## Pb2ZrTiO6 (space group R3m), Ta substituting for Ti, 1 in 4
HSE06 results
remark: doubtful: it includes the strain energy of another functional's geometry
substitutional energy: 1.74 eV

## hexagonal Mg-Rh-Pd-In compound Mg$_{3}$Rh$_{2}$PdIn$_{3}$ (space group No. 189), neutral Pd$_\text{In}$, pure-element reservoirs, 27-atom supercell
PBEsol results
formation enthalpy: 0.16 eV

## rhombohedral CsIBr$_{2}$ (space group No. 166)
PBEsol results
volume per atom: 38.4 A^3/atom

## rhombohedral silver indium selenide (AgInSe$_{2}$) (space group No. 166), Ca$_\text{In}$, 14.3% Ca substitution
r2SCAN results
cell parameter a: 3.995 Å
unit-cell parameter c: 19.70 Å
average distance from the impurity site to the 6 nearest atoms: 2.954 Å
ΔV$_{atom}$/V$_{atom}$: 0.572 %